Calculated properties

Task: estimate the SG4 result for NaTlSe2S in Cm (remark: without LO-TO splitting).
Answer: highest-frequency Γ mode without LO–TO splitting 317 cm⁻¹

Q: What does SevenNet-0 (machine-learned potential) give for Lu3GaN in No. 221?
A: The ΔHf is -1.08 eV atom⁻¹.

Task: estimate the r²SCAN result for rhombohedral Al4C3 (+1.5% biaxial strain in (11-20), no Poisson relaxation).
Answer: theoretical minimum direct band gap 2.340 eV

Q: What does HSE06 give for ScBiO3 in No. 9?
A: The theoretical minimum direct band gap is 4.171 eV.

Task: estimate the r2SCAN+rVV10 result for La2PtCu in No. 38.
Answer: ΔHf -0.69 eV atom⁻¹

Task: estimate the MS-PBEl result for InGdPtGe2 in No. 119.
Answer: ΔHf -0.51 eV atom⁻¹

Task: estimate the PBE0-1/3 result for CdZnSn2As4 in No. 82.
Answer: theoretical minimum direct band gap 1.590 eV

Q: What does PET-OMAD-S+D3(BJ) (machine-learned potential) give for Mg2Al2Se3Te2 in P-3m1?
A: The elastic stiffness constant C44 is 15.86 GPa and the Poisson's ratio from the Hill-averaged bulk and shear moduli is 0.277.

Q: What does PBEsol give for Pb3SnSe4 in No. 166 (-3% biaxial strain parallel to (0001))?
A: The cell volume per atom is 27.1 Å³ per atom.

Task: estimate the PBEsol0 result for Be2Si2P3As in No. 5.
Answer: theoretical energy gap 2.30 eV

Task: estimate the AM05 result for La2PtS in No. 166 (with the lattice vectors of La2PtSe).
Answer: D(E) averaged from about 0.2 eV below to about 0.2 eV above EF 0.686 states/eV per atom and mean Fermi speed 2.533 10⁵ m/s

Task: estimate the PBEsol result for LaLuCN2O2 in P3m1.
Answer: GH 25.04 GPa, Hill-averaged Young's modulus 70.22 GPa, elastic stiffness constant C11 166.0 GPa, elastic stiffness constant C12 94.88 GPa and elastic stiffness constant C13 86.78 GPa